Computed values

N at the Σ9 (114)[11̄0] symmetric tilt grain boundary in bcc Mo, boundary loaded with 1.19 solute atoms per nm²; r2SCAN (remark: this method missed its lab check); min. E_seg, E(most stable segregation site) − E(most stable site in bulk Mo) -2.25 eV